Simulation summary

Calculations on palladium on the cobalt site (site 2 of 4) in trigonal Zr3Co8In intermetallic (#156) (substituted fraction x = 1/24) with HSE06 hybrid DFT (remark: doubtful: it includes the strain energy of another functional's geometry) yield a substitution energy of -1.0 eV.
With r2SCAN+SOC, we obtain for aluminum on the tin site in tetragonal La2Ga2Sn intermetallic (#127) (substituted fraction x = 1/6) (remark: doubtful: it includes the strain energy of another functional's geometry) a substitution energy of 0.6 eV.
With SevenNet-l3i5 (machine-learned potential), we obtain for aluminum on the zinc site in rhombohedral Sc4AgZn2In intermetallic (#166) (substituted fraction x = 1/8) a substitution energy of -0.2 eV.
With GGA-PBEsol, we obtain for As substituting for O (next to 1 Fe) in K2NaFeO3 (Cmme) (1 in 12) a substitution energy of 4.0 eV.